According to r2SCAN, Zn diffusing by the vacancy mechanism in TiRu in Pm-3m, No. 221 (Ru-substitutional, in a pair with V_Ru, rich limits at Δμ_i = 0 or zero vacancy formation energy, whichever is reached first, without other compounds) (remark: this method missed its lab check; an upper bound; diffusion in real samples may be far faster) has an activation energy for diffusion including vacancy formation in the ruthenium-rich limit of 7.05 eV and an activation energy for diffusion including vacancy formation in the titanium-rich limit of 5.36 eV.